- gaseous SiHFCl2, name: dichlorofluorosilane: binary-encounter-Bethe (BEB) theory on Hartree-Fock orbitals with an ωB97M-V threshold (remark: not checked against measurements) total electron-impact ionization cross section at 200 eV 7.39 Å², total electron-impact ionization cross section at 500 eV 4.38 Å², total electron-impact ionization cross section at 1000 eV 2.67 Å²
- 4H-SiC (space group P6₃mc) with 1.56% of the C atoms replaced by As (7.6×10²⁰ cm⁻³), uncharged dopants in a regular array, each on a hexagonal site next to 4 silicon atoms, r2SCAN lattice as before doping, 3m symmetry at the dopant, SOC ignored: r²SCAN (remark: the same calculation in HSE06 missed its lab check; another form is close in energy, and other methods may prefer it) optical effective mass (undoped host with as many electrons in rigid bands) 0.420 m_e, unscreened plasma energy (undoped host with as many electrons in rigid bands) 1.57 eV